First-principles data

At the LAK level, Mo3 Ru2 V4 in P-3m1 (under 8 GPa pressure) shows a mean density of states in a window of roughly ±0.2 eV centred on EF of 0.609 states/eV per atom.

According to BEEF-vdW, Cd3 Ni4 Ti1 in I4/mmm has a mean density of states in a window of roughly ±0.2 eV centred on EF of 0.622 states/eV per atom.

At the GGA-PBEsol level, Ga1 Mg1 Zn2 in Pmma (uniaxially strained by +1% along [001]) shows a mean density of states in a window of roughly ±0.2 eV centred on EF of 0.313 states/eV per atom, an energy relative to the unstrained structure of 0.448 meV per atom and a stress along the uniaxial loading direction (positive for tension) of 0.950 GPa.

At the r²SCAN level, La5 Pb4 in C2/m shows a mean density of states in a window of roughly ±0.2 eV centred on EF of 0.638 states/eV per atom.

According to r²SCAN, Co3 Ni1 Ru3 in I4mm (ε_biax = -4.5% in the (001) plane) has a mean density of states in a window of roughly ±0.2 eV centred on EF of 1.022 states/eV per atom, a spin polarisation in the vicinity of the Fermi level of -14.21 % and a highest spin moment of any atom of 2.019 μ_B.

At the HSE12s+SOC level, ordered HfPdSi0.5Ge1.5 in Amm2 shows a mean density of states in a window of roughly ±0.2 eV centred on EF of 0.236 states/eV per atom.

According to r²SCAN, La2AuAgSi2 in P-6m2 has a mean density of states in a window of roughly ±0.2 eV centred on EF of 0.428 states/eV per atom.

At the DFT-LDA level, Pd2 W3 in I4/mmm shows a mean density of states in a window of roughly ±0.2 eV centred on EF of 0.750 states/eV per atom.

According to r²SCAN, Ni1 Pd1 Pt1 Si2 in Pmc21 has a mean density of states in a window of roughly ±0.2 eV centred on EF of 0.140 states/eV per atom.

According to r²SCAN+rVV10, Ge2 La3 Pt2 in Immm (at the lattice parameters of La3Ni2Ge2) has a mean density of states in a window of roughly ±0.2 eV centred on EF of 0.566 states/eV per atom.

At the r²SCAN+rVV10 level, Hg2 Pb3 Te5 in R-3m shows a mean density of states in a window of roughly ±0.2 eV centred on EF of 0.181 states/eV per atom.

According to r²SCAN, B2 Co3 Y1 in P6/mmm has a mean density of states in a window of roughly ±0.2 eV centred on EF of 0.515 states/eV per atom.

At the GGA-PBEsol level, Al1 In1 Lu1 Zr1 in P4mm (at the lattice parameters of HfZrInAl) shows a mean density of states in a window of roughly ±0.2 eV centred on EF of 0.835 states/eV per atom and a ⟨vF⟩ of 3.326 10⁵ m/s.

At the DFT-LDA level, Co2 Ni1 Pd2 in I4mm shows a mean density of states in a window of roughly ±0.2 eV centred on EF of 1.119 states/eV per atom, a spin polarisation in the vicinity of the Fermi level of -56.48 %, a highest spin moment of any atom of 1.740 μ_B and an atomic orbital magnetic moment (most magnetic element) of 0.077 μ_B.

According to MS-B86bl, Ag3 Co2 Hf3 in P-62m has a mean density of states in a window of roughly ±0.2 eV centred on EF of 0.596 states/eV per atom.

According to PBEsol+SOC, Ru1 Ti2 in P-3m1 has a mean density of states in a window of roughly ±0.2 eV centred on EF of 1.002 states/eV per atom, a highest spin moment of any atom of 0.792 μ_B and a max. abs. orbital moment on a single atom of 0.019 μ_B.

According to HSE, B19 TiPd (uniaxially strained by -0.5% along [001]) has a mean density of states in a window of roughly ±0.2 eV centred on EF of 0.791 states/eV per atom, a ⟨vF⟩ of 3.844 10⁵ m/s, an energy relative to the unstrained structure of 0.278 meV per atom and a stress along the uniaxial loading direction (positive for tension) of -0.924 GPa.

At the HSE12s+SOC level, ordered Hf0.25Zr0.75Sb0.5P0.5 in P3m1 (ε_biax = -0.5% in the (10-10) plane) shows a mean density of states in a window of roughly ±0.2 eV centred on EF of 0.192 states/eV per atom.

According to r²SCAN, As1 Ba2 Cu2 F2 Sb1 in P4mm has a mean density of states in a window of roughly ±0.2 eV centred on EF of 0.345 states/eV per atom.

According to GGA-PBEsol, ordered Cs0.5Na0.5Mg0.5Cd0.5Bi in Pmm2 has a mean density of states in a window of roughly ±0.2 eV centred on EF of 0.065 states/eV per atom.

At the AM05 level, Cu1 Ga2 Sc2 in Amm2 shows a mean density of states in a window of roughly ±0.2 eV centred on EF of 0.735 states/eV per atom.

At the GGA-PBEsol level, F6 Rh1 Sn1 in R-3 shows a mean density of states in a window of roughly ±0.2 eV centred on EF of 0.315 states/eV per atom.

At the r²SCAN+D3(BJ) level, Al2 Be1 P2 in P63/mmc shows a mean density of states in a window of roughly ±0.2 eV centred on EF of 0.071 states/eV per atom.

At the DFT-LDA level, Pt3 V1 in Pmmn shows a mean density of states in a window of roughly ±0.2 eV centred on EF of 0.900 states/eV per atom.